Calculated properties

1. thermal ALD of HfSi on Si-terminated HfSi(210) (axes b < c < a) from Hf(N(CH3)2)4, then SiH3CH3, doses: 10 Pa for 2 s then 100 Pa for 10 s, with 5 s purges: a mean-field microkinetic model on optB88-vdW//rev-vdW-DF2 (worse than guessing on published processes) (remark: this model missed its lab check; growth from the precursor alone may be false; the model has no sink for the precursor's carbon, so any that stays limits growth; saturation is unsure, as dense layers rebuild the surface; no growth of HfSi, with solid C favoured; that may be false, as this functional puts deposition too far uphill) net Hf growth per cycle (100 °C) 0.00 atoms/nm², net Si growth per cycle (100 °C) 0.00 atoms/nm², net Hf growth per cycle (200 °C) 0.00 atoms/nm², net Si growth per cycle (200 °C) 0.0086 atoms/nm²